First-principles data

Q: What does DFT-PBEsol give for the (101) surface of LaAuO (lanthanum gold oxide) [P4/nmm] (14.1 Å slab)?
A: The surface formation energy is 0.7 J/m².

Q: What does PET-OMat-S (machine-learned potential) give for the (001) surface of Ta5Ru6Cu [Immm] (6.6 Å film)?
A: The surface formation energy is 2.4 J/m².

Q: What does r²SCAN+SOC give for the (101) surface of Sr-Rh-Sn compound SrRh2Sn2 [I4/mmm] (4.1 Å slab)?
A: The surface formation energy is 1.1 J/m².

Task: estimate the DFT-HSE06 result for the (110) surface of Y5PdAl4 [P4/mmm] (7.5 Å film) (remark: doubtful: it includes the strain energy of another functional's geometry).
Answer: surface formation energy 1.2 J/m²

Task: estimate the PET-OMat-S (machine-learned potential) result for the (101) surface of Ni-Cu compound Ni5Cu [P4/mmm] (9.6 Å slab).
Answer: surface formation energy 2.2 J/m²

Task: estimate the vdW-DF-cx result for the (100) surface of Pd-Cu-Zn compound Pd6CuZn2 [Fmmm] (6.0 Å slab) (remark: doubtful: it includes the strain energy of another functional's geometry).
Answer: surface formation energy 2.0 J/m²

Task: estimate the DFT-HSE06 result for Ba3Al2GeSi (100) [Imm2] (10.7 Å slab) (remark: doubtful: it includes the strain energy of another functional's geometry).
Answer: surface formation energy 0.8 J/m²

Task: estimate the DFT-r2SCAN result for the (10-10) surface of Mg-Ir-Al compound Mg2IrAl3 [P6_3/mmc] (13.6 Å slab).
Answer: surface formation energy 1.0 J/m²

Task: estimate the MACE-MPA-0 (machine-learned potential) result for the (101) surface of SrMnSb2 (strontium manganese antimonide) [P4/nmm] (4.1 Å slab) (remark: not the ground state).
Answer: surface formation energy 0.5 J/m²

Q: What does vdW-DF2 give for the (311) surface of Cu2O (cuprous oxide) [Pn-3m] (7.6 Å slab) (remark: doubtful: it includes the strain energy of another functional's geometry)?
A: The surface formation energy is 1.2 J/m².

Task: estimate the DFT-PBEsol result for the (001) surface of YbNi4P2 (ytterbium nickel phosphide) [P4_2/mnm] (3.5 Å slab).
Answer: surface formation energy 2.0 J/m²

Q: What does SOGGA give for the (101) surface of Ag7Cu3 [P4/mmm] (8.4 Å film) (remark: doubtful: it includes the strain energy of another functional's geometry)?
A: The surface formation energy is 1.5 J/m².